compound; space group; functional; remark; result
Ba3 In1 Si1; C2/m, No. 12; r2SCAN; metallic, and in good metals electrons carry most of the heat; "ratio of bulk to shear moduli (K/G) 1.75; speed of sound (longitudinal) 2.56 km s⁻¹; transverse elastic wave velocity v_t 1.46 km s⁻¹; Debye velocity 1.62 km s⁻¹; Debye temperature θ_D 140 K; lower limit of lattice thermal conductivity 0.26 W m-1 K-1"
B1 Ca1 Ni4; P6/mmm, No. 191; r2SCAN; -; "main component V_zz of the EFG tensor at B -0.56 ×10²¹ V/m²; quadrupole asymmetry parameter for boron 0.00; B quadrupolar coupling magnitude 0.554 MHz; highest nuclear quadrupole resonance frequency of boron 0.277 MHz"
AcPtAl4Si2; P4/mmm; r2SCAN; -; "L* (CIELAB colour) 78; CIE a* 0.00; yellowness (b*) 0.00; C* 0.00"
K2 Np2 S6 U1; C2/m, No. 12; r2SCAN+rVV10; -; "mean atoms-in-molecules (AIM) charge on K 0.82 e; mean atoms-in-molecules (AIM) charge on U 2.11 e; mean atoms-in-molecules (AIM) charge on Np 1.89 e; mean atoms-in-molecules (AIM) charge on S -1.26 e"